Computed values

| Compound | Symmetry | System | Functional | Result |
|---|---|---|---|---|
| ZnCo2Y6(101) | Immm | top layer Zn, then YCo | r2SCAN meta-GGA | vacuum work function 3.52 eV |
| Os2Mg4LiH13 | P63/mmc | Mg(Os) | r2SCAN with HSE06 band edges | ε(2+/0) − E_v 2.50 eV; E_c − ε(2+/0) 2.09 eV |
| ordered GeSe0.25S0.75 | P-1 | As(Ge), atomic position 2i: 0.11, 0.25, 0.12 | r2SCAN+rVV10 with HSE06 band edges | zero-phonon line for electron capture in charge state 0 0.82 eV; lattice relaxation energy for electron capture by the 0 charge state 0.72 eV; avg. phonon energy (e⁻ capture at q = 0) 12 meV; Huang–Rhys factor S (lower bound, electron capture, q = 0) 61.3; classical CC-diagram barrier to nonradiative electron trapping by a defect of charge 0 0.00 eV |
| Sc5In2Te2 | Cmce | (110) surface, ending in Sc over Sc and In and, on the other side, ending in Sc over In | r2SCAN meta-GGA | γ_avg 1.09 J/m2; average of the principal surface stresses (mean of both faces, tension positive) 1.1 N/m |